1. Ba2SeCl2 (P-3m1): r2SCAN, of the electrons alone optical anisotropy Δn 0.058, index of refraction (n) 1.889